First-principles data

Compound & Symmetry & Case & Theory & Remark & Result \\
\hline
gaseous InHBr2 & - & name: dibromohydridoindium & CCSD(T)//ωB97X-D3(BJ) & not checked against measurements & IP_vert 10.53 eV; adiabatic ionization energy 9.94 eV; EA (vertical) 0.52 eV; adiabatic electron affinity E$_{ea}$ 1.77 eV; VDE (anion) 2.73 eV \\
a free-standing (210) film of 3 cation layers cut from antipolar orthorhombic (Pbca) Hf0.5Zr0.5O2 & - & indexed on a 10.0 × 5.2 × 5.1 Å cell, Hf and Zr in alternate planes, bare & one-shot HSE06 on r2SCAN+rVV10 orbitals and geometries & not checked against measurements; it may have no barrier to the lower form; only metastable; the k-mesh can miss a band edge & energy from the valence band maximum to the vacuum level (average of both surfaces) 6.00 eV; mean electron affinity of the two faces 1.61 eV; theoretical E$_{g}$ (counting any surface states) 4.40 eV \\
wurtzite BeO & P63mc & Ge on Be's site, in the growth that favours it most, with chemical potentials relative to the elements of 0 eV for Ge and -3.18 eV for Be & r2SCAN with HSE06 band edges & not converged with the cell's size; an unsure finite-size correction; not checked against measurements & defect formation energy ΔH$_{D}$,q (q = -4, E$_{F}$ = E$_{V}$) 37.60 eV \\
Mn at the Σ5 (310)[001] symmetric tilt grain boundary in bcc Mo & - & substituting on the most compressed Mo site, one solute atom per 0.78 nm² & r2SCAN & this method missed its lab check & segregation energy ΔE$_{seg}$ from a bulk Mo substitutional site (negative if bound) 0.08 eV \\